{"formula": "TiTaAlN", "sg": "P-6m2", "case": "(11-20) surface, 4.5 Å film", "xc": "HSE12s+SOC", "calculated band gap [eV]": 0.00}
{"formula": "CoCaTeO₅", "sg": "C2/c, monoclinic", "case": "(010)-oriented surface, 9.2 Å slab", "xc": "PBEsol", "calculated band gap [eV]": 0.00}